Compound & Symmetry & System & Theory & Remark & Result \\
\hline
electron-impact fragmentation of InH(NH2)2 gas into the cation In(NH2)2⁺ and the atomic anion H⁻ & - & - & PBE0-D3(BJ)//ωB97X-D3(BJ) & not checked against measurements & thermochemical threshold energy at 0 K 8.96 eV \\
bulk solid LiF & Fm-3m & etch reaction LiF(s) + HBr(g) → LiBr(g) + HF(g) & RPBE//r2SCAN+rVV10 & only r2SCAN+rVV10 has a lab check's verdict & overall reaction energy per atom removed 1.91 eV \\
monoclinic hafnium oxide & - & phosphorus on the oxygen site (P_O), on O bonded to 4 Hf at 2.20 Å on average, magnetization 1 μB per cell at charge +4 and 0 μB per cell at charge +3 & HISS & it has rearranged away from the named sites; one charge is never the lowest (negative U); an unsure charge correction; this method missed its lab check & transition level above valence band (+4/+3) 2.24 eV; transition level below conduction band (+4/+3) 4.34 eV \\
silanol-terminated SiO2(101) in the α-cristobalite structure, α_OH = 4.9 OH/nm² (single silanols only) & - & reaction O-Hf(NEtMe)3* + glycol → O-Hf(NEtMe)2(OCH2CH2OH)* + HNEtMe (co-reactant's ligand exchange; following O-H* + Hf(NEtMe)4 → O-Hf(NEtMe)3* + HNEtMe; the grafted Hf is bonded to one O and one OH of the surface), periodic surface cell, 1.63 nm² & ωB97M-V//r2SCAN+rVV10 & r2SCAN+rVV10 missed its lab check on barriers & activation barrier (from the adsorbed state) 0.22 eV; transition-state energy (relative to the separated reactants) -0.81 eV; reverse barrier (from the adsorbed products) 1.00 eV; overall barrier (largest rise from any state to a later one, desorption included) 0.89 eV \\
SiMe3Cl adsorbed on bare Ir(111) & - & coverage 0.98 per nm², intact & r2SCAN+rVV10 & at best metastable, as a reacted form is lower in r2SCAN+rVV10 & deformation energy of the surface 0.04 eV; deformation energy of the adsorbate 0.06 eV; interaction energy of the deformed adsorbate and surface -0.86 eV; nonlocal dispersion term of the adsorption energy -0.51 eV \\
a free-standing (0001) film of 6 cation layers cut from wurtzite (P63mc) ZnO & - & 2×2 cell, with 2 × (NH2⁻ added on the positive face and H⁺ added on the negative face) per 36 Å² cell & one-shot HSE06 on r2SCAN+rVV10 orbitals and geometries & this method missed its lab check; sensitive to the arrangement of H; the k-mesh can miss a band edge & ionisation energy (from the bulk band edge, polarization's positive face) 5.71 eV; ionisation energy (from the bulk band edge, polarization's negative face) 5.91 eV \\
low-density amorphous InGaZnO4 (5.53 g/cm³) & - & O atom (bonded to 1 In, 1 Ga and 1 Zn; 2.79 Å from the defect) at an O vacancy holding one H (charge +1; as H on metal; the missing O was bonded to 3 In and 1 Ga; nearest metals Ga at 1.9 Å, In at 2.2 Å, In at 2.4 Å, In at 2.6 Å and Zn at 3.3 Å) & r2SCAN & such values missed their lab check; a learned potential made the glass; includes a lasting rearrangement of the glass; the sign means little, as η is near 1 & quadrupole coupling C_Q of ¹⁷O -4.89 MHz; field-gradient asymmetry η 0.99 \\
reaction Cu(hfac)2* → Cu(CF3C(O)CC(CF3)O)(hfac)* + H* on Cu(111) & - & hfac: hexafluoroacetylacetonate & optB88-vdW//rev-vdW-DF2 & the same calculation in rev-vdW-DF2 missed its lab check; the barrier may be too low, as DFT didn't follow the whole path & activation barrier from the adsorbed reactant 1.32 eV; energy of the transition state relative to the gas-phase reactant -0.72 eV \\